Simulation summary

An O atom (neighbours Zn at 1.90 Å (which has 4 O), In at 2.00 Å (3 O), In at 2.07 Å (5 O); 3.54 Å from the defect) at an O vacancy holding one H (charge 0; as H on metal; the missing O was bonded to 1 In and 3 Zn; nearest metals Zn at 1.9 Å, Zn at 2.1 Å, Zn at 2.3 Å, In at 2.5 Å and Ga at 3.7 Å) in a-InGaZnO4 model prepared by cooling at 270 K/ps was studied in HSE06 on r2SCAN geometries (remark: not checked against measurements; a learned potential made the glass; the structure isn't a minimum in HSE06; this form is never the stable one in HSE06), where its ¹⁷O isotropic hyperfine coupling constant equals -53.3 MHz, its smallest-magnitude ¹⁷O A-tensor principal component equals -41.2 MHz, its intermediate-magnitude principal component of the oxygen-17 hyperfine interaction equals -42.3 MHz and its ¹⁷O hyperfine coupling A_zz (largest-magnitude principal value) equals -76.3 MHz.